Calculated properties

[HSE06] LiMg(NH3)2(BH4)3 (P63/m): theoretical band gap = 7.89 eV
[HSE06] triclinic palladium chloride PdCl₅ (P1̄): theoretical band gap = 1.56 eV
[r2SCAN] orthorhombic Ag-Ga-Sn compound Ag₂Ga₃Sn (Cmcm): resistivity times mean free path along worst axis = 16.5 ×10⁻¹⁶ Ω m²
[r²SCAN+U] orthorhombic lanthanum cobalt oxide La₄Co₃O₉ (Pnma): nearest neighbours (Co–O) = 1.94 Å, nearest neighbours (La–O) = 2.32 Å
[r2SCAN] orthorhombic yttrium manganese silicide YMnSi (Pnma): energy of formation = -0.66 eV/atom
[r2SCAN] monoclinic As3 Co4 Ge1 (Pm): elastic constant (C46) = 0.0 GPa
[r²SCAN+rVV10] cubic rubidium protactinium sulfide RbPaS₃ (Pm3̄m): electron density of states mass = 9.4 m_e, effective density of conduction states at 300 K = 7.3e+20 per cm³, distance to the next conduction band = 0.00 eV, hole mass = 0.63 m_e, hole density of states mass = 3.2 m_e, effective density of valence states at 300 K = 1.5e+20 per cm³
[r2SCAN] LaNi5Ge3 (Cmcm): states at the Fermi level = 0.54 per eV per atom
[r2SCAN] rhombohedral Sr-Ag-In compound Sr₃Ag₇In₂ (R3̄m): resistivity times mean free path along worst axis = 22.4 ×10⁻¹⁶ Ω m²
[r2SCAN] hexagonal Ba-Pt-Ga compound Ba₂Pt₁₂Ga₇ (P6̄): electrons per atom (filled shells, Ga 4p) = 2.2, band centre from the Fermi level (filled shells, Ga 4p) = -4.10 eV
[r2SCAN] hexagonal molybdenum nickel arsenide MoNiAs (P6̄2m): volume = 13.4 Å³/atom
[r2SCAN] orthorhombic strontium lutetium copper selenide SrLuCuSe₃ (Cmcm): volume = 23.8 Å³/atom
[r²SCAN+rVV10] rhombohedral platinum rhodium telluride PtRhTe₃ (R3̄m): theoretical band gap with spin-orbit coupling = 0.00 eV
[r2SCAN] trigonal Y-Ag-Au compound Y₄Ag₃Au₂ (P3̄m1): interband ε2 (3 eV) = 6.7, interband ε2 (5 eV) = 5.8
[r²SCAN+U shifted to the HSE06 gap] monoclinic lithium lead manganese oxide Li₄PbMnO₆ (C2): refractive index at long wavelengths = 2.12, electronic permittivity = 4.48, refractive index at 589 nm = 2.20, birefringence at long wavelengths = 0.124, birefringence at 589 nm = 0.143, Abbe number = 18
[HSE06] LaRh3Pt2 (P6/mmm): theoretical band gap = 0.00 eV